formula, symmetry, system, theory, remark, result
interstitial tellurium within the layer of free-standing single-layer 2H-WTe2, -, -, HSE06, the same atoms are lower as another defect; such values missed their lab check, transition level above valence band (+1/0) 0.44 eV; transition level below conduction band (+1/0) 1.09 eV; transition level relative to the vacuum level (+1/0) -4.56 eV; transition level above valence band (0/-1) 1.38 eV; transition level below conduction band (0/-1) 0.15 eV; transition level relative to the vacuum level (0/-1) -3.62 eV
non-crystalline SiO2 carrying 4.1 Si-CH3 moieties per nm², -, "etch step (*O)3Si(CH3) + HF(g) + HF(g) → (*O)3SiF + CH4(g) + HF(g) (HF replacing CH3, with a second HF as the proton's relay), at the silicon atom originally bound to oxygen at 1.61, 1.64 and 1.66 Å and to carbon at 1.84 Å, with the 1.84 Å bond being cleaved, 1.45 nm² slab model", rev-vdW-DF2//r2SCAN+rVV10, not checked against measurements; may include the release of crowding strain; one patch of a glass that a learned potential made; one site of one small amorphous model, "reaction energy (from the separated reactants to the separated products) -1.55 eV; reaction energy (from the separated reactants to the adsorbed products, before desorption) -2.04 eV; desorption energy of both gaseous products 0.48 eV"
chlorine-passivated silicon (001) surface with 2×1 periodicity, -, "reaction SiH4(g) + Cl* → H* + SiH3Cl(g) (exchange with a surface group; the two bonds swap partners) at a surface Ge atom next to Si, 2.36 nm² supercell", r2SCAN+rVV10, not checked against measurements, adsorption energy before reaction (negative if bound) -0.13 eV
low-density non-crystalline InGaZnO4 (mass density 5.24 g/cm³), -, "Ga atom (bonded to 4 O at 1.82 to 1.89 Å) (the 3rd highest in coupling of 3 such), non-defective cell, melt-quench realization 7", HSE06 on r2SCAN geometries, such values missed their lab check; a learned potential made the glass, quadrupole coupling C_Q of ⁷¹Ga -18.0 MHz
reaction 6 Al(CH3CH(CH2)CH3)3(g) + Ti(N(CH3)2)2Cl2(g) → TiAl2(s) + 2 Al(CH3CH(CH2)CH3)2(N(CH3)2)(g) + 2 Al(CH3CH(CH2)CH3)2Cl(g) + 5 CH3CH(CH3)CH3(g) + 5 CH3C(CH2)CH3(g), -, -, RPBE//rev-vdW-DF2, "this method missed its lab check, putting depositions too far uphill", electronic reaction energy -2.53 eV; reaction free energy with each gas at 1 bar (200 °C) -7.73 eV; reaction free energy with each gas at 1 bar (300 °C) -8.76 eV; reaction free energy with each gas at 1 bar (400 °C) -9.77 eV
vapor-phase abstraction reaction of SiH(CH3)3 with hydrogen atoms producing Si(CH3)3 and H2, -, -, ωB97X-D3(BJ), -, reaction entropy at 298 K and 1 bar 21.8 J/(mol K); zero-point contribution to the reaction enthalpy 2.1 kJ/mol
SiH2N(C(CH3)(NCH3))(CH3)* on Co(0001), -, -, rev-vdW-DF2, -, longest Si-H bond length within the adsorbate 1.68 Å
the aqueous cleavage of the Ge-O bond of Ge(OGeH3)(OH)2-OGeH3 (a cluster model of GeO2) by water, -, "3 further explicit waters, in pure water, associative path", PBE0-D3(BJ)/SMD//B3LYP-D4, this method missed its lab check; the change with temperature is unreliable, "log10 of the Eyring rate per bond in s⁻¹ (80 °C, in pure water) 2.2; log10 of the Eyring rate per bond in s⁻¹ (160 °C, in pure water) 2.3"
gas-phase dissociative ionization e⁻ + InMe(OiPr) → In(OiPr) + CH3⁺ + 2 e⁻, -, -, CCSD(T)//ωB97X-D3(BJ), not checked against measurements, thermochemical threshold energy at 0 K 10.40 eV
"substrate-free TiO2 film (tetragonal rutile, P42/mnm) with (100) orientation and 10 layers of cations", -, uncovered surfaces, one-shot HSE06 on r2SCAN+rVV10 orbitals and geometries, not checked against measurements; one-shot gaps come out too wide in this compound; the k-mesh can miss a band edge, electron affinity (face with the higher vacuum level) 4.54 eV; electron affinity (face with the lower vacuum level) 4.51 eV; computed band gap (counting any surface states) 3.96 eV
bare W(110), -, "reaction Hf(NMe2)4 → C8H23HfN4* + H* (by C-H scission; Hf(NMe2)4 = tetrakis(dimethylamido)hafnium) at a full inhibitor layer of methoxytrimethylsilane (bound by SiMe3(OMe) → SiC4H11O* + ½ H2; 2.7 per nm²), less one molecule per cell,, 1.48 nm² cell, gas at 10 Pa", transition-state theory on rev-vdW-DF2//r2SCAN+rVV10, not checked against measurements; assumes that the H is carried off; its electronic state is in doubt; with estimated vibrations, "log10 of the net rate per site in s⁻¹, ignoring competing reactions (150 °C) -2.8; log10 of the net rate per site in s⁻¹, ignoring competing reactions (250 °C) -3.6; log10 of the net rate per site in s⁻¹, ignoring competing reactions (350 °C) -4.1"
cubic Y2O3, Ia-3, "oxygen monovacancy (VO), charge +1, spin 1/2, about C1 symmetry, nucleus: Y with 5 O at 2.18 to 2.30 Å, 4.25 Å from the atom with the most spin", HSE06, "hardly checked against measurements for such a metal; the orbital term is left out, and may be large; the isotropic part lacks core polarization", isotropic ⁸⁹Y hyperfine coupling a -56.6 MHz; axial ⁸⁹Y hyperfine coupling b (A∥ = a + 2b) -4.26 MHz
"P21/c HfO2 with 3.12% of the cations replaced by Ba, charge-balanced by O vacancies at 1.56% site concentration", -, "epitaxially strained to the (001) plane of the polar phase at -3% biaxial strain, in its own lowest-energy orientation, single Hf31BaO63 SQS", r2SCAN+rVV10, -, mean Born effective charge of Ba 2.92 e; mean Born effective charge of Hf 5.14 e; mean Born effective charge of O -2.58 e
Ge, -, "interstitial hydrogen atom (H_i), [defect] = 1×10²⁰ cm⁻³, q = +1, ignoring scattering from mobile carriers", r2SCAN + T-matrix and Boltzmann transport, "this method missed its lab check on dopants that give free carriers; rough, as an atom is too loosely held to be harmonic", lattice thermal conductivity at 200 K 79.2 W/(m K); lattice thermal conductivity at 400 K 39.2 W/(m K); lattice thermal conductivity at 600 K 25.8 W/(m K)
amorphous Al2O3 with 7.2 OH per nm², -, "reaction O-[C4H12NSi]* + Ru(EtCp)2 → O-Ru(EtCp)* + [C4H12NSi]EtCp (Ru(EtCp)2 = bis(ethylcyclopentadienyl)ruthenium) at a full inhibitor layer of bis(dimethylamino)dimethylsilane (bound by SiMe2(NMe2)2 + H* → SiC4H12N* + C2H7N; 1.8 per nm²), less one molecule per cell,, 1.11 nm² cell, gas at 10 Pa", transition-state theory on HSE06-D3(BJ)//r2SCAN+rVV10, "not checked against measurements; a higher saddle may lie on the way; from a constrained structure, not a true saddle; one patch of a glass that a learned potential made; the slab has a lower form; with estimated vibrations", log10 of the rate constant of the reaction from the adsorbed state in s⁻¹ (250 °C) -31.1
Ti_Mo at the (112)[1-10] STGB in C11b MoSi2, -, solute concentration per unit boundary area: 1.22 nm⁻², r2SCAN + Landauer transport, "this method missed its lab check on pure metals' clean boundaries; may not be converged; sensitive to the cell, as the crystal has few channels", specific resistance added to the clean boundary's 18.2 fΩ m²; specific resistance 33.0 fΩ m²; mean electron reflection probability 81.1 %; Landauer conductance per area 0.02457 ×10¹⁵ S/m²
wurtzite AlN doped with 16.7% Ga on the cation sites, -, "fully relaxed, single Al40Ga8N48 SQS, single domain", HSE06, not checked against measurements, elastic constant C11 400 GPa; elastic constant C12 140 GPa; elastic constant C13 106 GPa; elastic constant C33 391 GPa; elastic constant C44 117 GPa
gaseous Sc(OH)3⁺, -, "doublet, cation of: trihydroxoscandium", ωB97X-D3(BJ), -, Hirshfeld charge on the Sc atom 1.12 e; least positive Hirshfeld charge on one hydroxo ligand -0.16 e; most positive Hirshfeld charge on one hydroxo ligand 0.02 e; Hirshfeld spin population on the Sc atom -0.03; lowest Hirshfeld spin population on one hydroxo ligand 0.00; highest Hirshfeld spin population on one hydroxo ligand 0.51
a free-standing (10-10) film of 6 cation layers cut from wurtzite (P63mc) ZnO, -, "2×1 cell, with 2 HF taken up on each face per 34 Å² cell", r2SCAN+rVV10, not checked against measurements, "mean cation Bader charge in cation layer 1 (counted from the surface, mean of both faces) 1.31 e; mean cation Bader charge in cation layer 2 (counted from the surface, mean of both faces) 1.27 e; mean cation Bader charge in cation layer 3 (counted from the surface, mean of both faces) 1.27 e"
"amorphous Si3N4, surface groups: 4.3 NH2/nm² + 4.3 NH/nm²", -, "reaction N-H* + Ru(PhEt)(Et-chd) → N-Ru(Et-chd)(PhEt·H)* (Ru(PhEt)(Et-chd) = (1-ethyl-1,4-cyclohexadiene)(ethylbenzene)ruthenium), surface cell area 1.16 nm²", r2SCAN+rVV10, its edge-sharing tetrahedra may be unusually reactive; one patch of a glass that a learned potential made; the reference surface relaxed to a lower form; the slab has a lower form, length of the new H-C bond in the product 1.09 Å; length of the new Ru-N bond in the product 2.17 Å
Zn(C2H5)F* → ZnF* + C2H5* on Ru(0001), -, -, rev-vdW-DF2, the saddle is mainly another motion than the bond's breaking, Zn-C distance in the transition state (breaking bond) 2.06 Å; magnitude of the transition state's imaginary frequency (rigid slab) 81 cm-1; net Bader charge on the adsorbate in the transition state -0.29 e; zero-point correction to the forward barrier -0.03 eV
Pd2Si, P-62m, "N trapped at a vacancy of Si, the lowest of the inequivalent Si sites", RPBE on rescaled r2SCAN geometries, "not checked against measurements; the whole cell distorts, so it may depend much on the cell's size", log10 of the vacancies per host atom needed to trap half of the N (100 °C) -6.5; log10 of the vacancies per host atom needed to trap half of the N (400 °C) -3.8; log10 of the vacancies per host atom needed to trap half of the N (800 °C) -2.6
wurtzite Al0.67Sc0.33N with Zn on 4.17% of the cation sites and Hf on 4.17% of the cation sites, -, "stress-free, one quasi-random Al28Sc16Hf2Zn2N48 cell", r2SCAN+rVV10, not checked against measurements, lattice constant a 3.292 Å; lattice constant c 5.002 Å
rutile GeO2, -, fluorine substituting for oxygen (FO), HSE06 + a hydrogenic model with r2SCAN's band mass, the host's gap may be too narrow; this method missed its lab check, transition level above valence band (+1/0) 3.78 eV; transition level below conduction band (+1/0) 0.02 eV
wurtzite AlN with B on 16.7% of the cation sites, -, "(0001) film at 0% biaxial strain, one quasi-random Al40B8N48 cell, uniform polarization reversal through the layered hexagonal structure", r2SCAN+rVV10, -, spontaneous polarization (half the charge switched along c) 143.3 μC/cm²; mean travel of the anions relative to the cations 1.150 Å; effective charge of an anion over its travel -2.97 e
amorphous phase of In-Ga-Zn-O with 1:3:2 cation stoichiometry, -, "O atom (bonded to 1 In, 1 Ga and 1 Zn; 3.86 Å from the defect) at interstitial H (charge +1; as a hydroxyl; nearest metals Zn at 2.4 Å, In at 2.4 Å, Zn at 2.5 Å, Zn at 2.7 Å and Zn at 2.7 Å)", r2SCAN, "not checked against measurements; a learned potential made the glass; without the cell's charged background, about 0.2 eV higher per unit of positive charge; with the core hole its sign may differ", initial-state O 1s binding-energy shift (relative to its element's mean in the defect-free film) -0.38 eV; initial-state O 1s binding-energy shift (relative to the same atom without the defect) 0.13 eV
tetragonal (P42/nmc) Hf0.5Zr0.5O2 with uncompensated O vacancies on 1.56% of the O sites, -, "epitaxially strained to the (111) plane of the polar phase at -2% biaxial strain, in its own lowest-energy orientation, single Hf16Zr16O63 SQS", PBEsol, "not checked against measurements; the tetragonal cell is distorted, and is tetragonal only on average", computed band gap (counting any defect levels) 1.20 eV
zinc-blende SiC, -, lithium substituting for carbon (LiC), HSE06, -, transition level above valence band (+1/0) 2.18 eV; transition level below conduction band (+1/0) 0.05 eV
"bare Si(100)-p(2×2), buckled-dimer reconstruction", -, "reaction MoO2Cl2 → MoO2Cl* + Cl* (dissociative adsorption), 1.18 nm² supercell", r2SCAN+rVV10, this method missed its lab check on barriers; no saddle was found; the barrier from the intact adsorbed state is unknown, activation barrier (from the start of the path) 0.00 eV
gas-phase reaction CH3CH(CH3)NC(CH3)NC(CH3)CH3 → CH3CHNC(CH3)NC(CH3)CH3 + CH3, -, -, a collision-limit estimate on r2SCAN-D4//PBE0-D3(BJ) with Lindemann falloff, not checked against measurements, "log10 of an upper bound on the rate constant in s⁻¹ (300 °C, in 100 Pa of N2) -4.9"
the aqueous equilibrium [In(NH3)(H2O)5]³⁺ + NH3 ⇌ [In(NH3)2(H2O)4]³⁺ + H2O, -, -, r2SCAN-D4/SMD//B3LYP-D4 with no outer waters, the same calculation in ωB97M-V/SMD missed its lab check; the method's mean absolute error on like measurements is 8.8 log units, log10 of the binding constant at 25 °C 6.4
elementary step CH2C(N)N* → CH2CN* + N* at the Ni/Si-terminated (111) surface of NiSi, -, -, rev-vdW-DF2, -, C-N distance in the transition state (breaking bond) 2.33 Å; magnitude of the transition state's imaginary frequency (rigid slab) 150 cm-1; net Bader charge on the adsorbate in the transition state -2.79 e; zero-point correction to the forward barrier -0.09 eV